α-cristobalite SiO2(101) surface with 4.9 single silanol groups/nm², reaction In-O-H* + Sn(NMe2)4 → In-O-Sn(NMe2)3* + HNMe2 (next cycle's ligand exchange; following O-H* + InMe3 → O-InMe2* + CH4 and then O-InMe2* + H2O → O-InMe(OH)* + CH4 and then O-InMe(OH)* + H2O → O-In(OH)2* + CH4; the grafted In is bonded to one O and one OH of the surface), simulation box cross-sectional area: 1.63 nm2 / transition-state theory on HSE06-D3(BJ)//r2SCAN+rVV10 (remark: r2SCAN+rVV10 missed its lab check on barriers; a barrierless path may exist; a higher saddle may lie on the way; a lower path may exist; the starting surface has a lower form) / log10 of the rate constant (s⁻¹) for reaction from the adsorbed state at 100 °C 7.0 / log10 of the rate constant (s⁻¹) for reaction from the adsorbed state at 200 °C 8.3 / log10 of the rate constant (s⁻¹) for reaction from the adsorbed state at 300 °C 9.2 / log10 of the rate constant (s⁻¹) for reaction from the adsorbed state at 400 °C 9.8
Si(110) slab with H atoms on the remaining surface sites, band of the bend of SiH bonded to Ge and two Si (2 modes per cell) at the reacting site after the step SiH2Cl2(g) → SiH2Cl* + Cl* (at two bonded surface atoms (bare Si and bare Ge)), computational cell 1.3 nm² in area / r2SCAN+rVV10 (remark: not checked against measurements; the product may have lower forms) / IR intensity per cell with the field normal to the surface 1.9 km/mol